First-principles data

vdW-DF2 run on EtCOOH adsorbed on bare TiN(100), adsorbed as the whole molecule, 0.86 per square nanometre (remark: at best metastable, as a reacted form is lower in r2SCAN+rVV10) finished: shortest O-Ti bond length between adsorbate and surface = 2.24 angstrom